Calculated properties

r2SCAN+U gives Ag2CoF6 (P2_1/c) a mean atoms-in-molecules (AIM) basin volume for Ag of 17.7 Å^3, a mean atoms-in-molecules (AIM) basin volume for Co of 7.3 Å^3 and a mean atoms-in-molecules (AIM) basin volume for F of 14.1 Å^3.

r²SCAN predicts that Ni3Ge (P63/mmc) has a mean atoms-in-molecules (AIM) basin volume for Ni of 10.6 Å^3 and a mean atoms-in-molecules (AIM) basin volume for Ge of 12.4 Å^3.